DFT results

Y₃FeNi₂ intermetallic (P4/mmm, no. 123)
functional: r2SCAN
formation enthalpy: -0.06 eV/atom

AuInSn₂ intermetallic (P4/mmm, no. 123)
functional: PET-OMat-S (machine-learned potential)
isotropic shear modulus μ (Hill approximation): 12.38 GPa
aggregate Young's modulus Y (VRH): 34.49 GPa
C11: 65.75 GPa
C12: 46.64 GPa
C13: 47.22 GPa
C33: 71.58 GPa

lanthanum iron aluminum oxide La₂FeAlO₆ (I4/m, no. 87), +3% biaxial strain in the (001) plane, other dimensions held
functional: r2SCAN
remark: not the ground state; doubtful: two programs disagree under PBEsol
net spin moment: 0.50 μB per atom

Ru2PdPtO8 (Immm)
functional: HSE06
volume per atom: 10.4 Å³/atom

Cu₃TaSe₃Te (R3m, no. 160)
functional: AM05
formation enthalpy: -0.42 eV/atom

Ag₂HgSiTe₄ (Pmn2₁, no. 31)
functional: PBEsol
isotropic shear modulus μ (Hill approximation): 15.05 GPa
aggregate Young's modulus Y (VRH): 40.78 GPa
isotropic Poisson ratio (VRH): 0.355
vL (polycrystal): 3.209 km/s
isotropic aggregate VS: 1.522 km/s
elastic Debye temperature θD: 163.2 K

ZrPtAg2 (Cmcm)
functional: LDA
density of states within about 0.2 eV of the Fermi energy: 0.551 states/eV per atom

NiFe intermetallic (Cmmm, no. 65)
functional: PBEsol+DMFT
largest persistent d-electron local moment in the paramagnet: 1.998 μ_B
largest equal-time local magnetic moment of any d shell: 2.462 μ_B

rubidium thallium indium bromide RbTl₂InBr₄ (P2/m, no. 10)
functional: HSE06
calculated direct band gap: 2.668 eV

Ba₂SrGa₂ intermetallic (P3̄m1, no. 164)
functional: r2SCAN
formation enthalpy: -0.32 eV/atom

Sr2Sc3InO8 (Cm), +2.25% biaxial strain in the (100) plane, other dimensions held
functional: HSE06
⟨dNN⟩: 2.180 angstrom
minimum first-shell distance around O: 2.062 angstrom
maximum first-shell bond length around oxygen: 2.337 angstrom

Co₂Ni₄In₂BC (I4/mmm, no. 139), on the lattice of Ir2Ni4In2BC
functional: r2SCAN
remark: without LO-TO splitting
highest phonon wavenumber at q = 0 (without LO–TO splitting): 626 1/cm

LaPt₃Zn₂ intermetallic (P6/mmm, no. 191)
functional: PBEsol
bulk modulus B0: 160 GPa

Au₂Cu intermetallic (I4/mmm, no. 139)
functional: BEEF-vdW
density of states within about 0.2 eV of the Fermi energy: 0.296 states/eV per atom
mean Fermi velocity ⟨vF⟩: 10.71 10⁵ m/s
isotropically averaged Drude plasma energy: 8.352 eV
Drude ħω_p (ab-plane component): 8.473 eV
c-axis Drude plasma frequency: 8.105 eV
product of resistivity and electron mean free path, averaged over directions: 8.625 10⁻¹⁶ Ω m²

lithium strontium phosphide LiSrP (P6̄m2, no. 187), +2.4% biaxial strain in the (11-20) plane
functional: PBEsol
lowest zone-centre optic mode frequency (negative when imaginary): 109.6 1/cm

HgZn₄SSe₄ (R3m, no. 160)
functional: Hartree-Fock
calculated Eg: 7.36 eV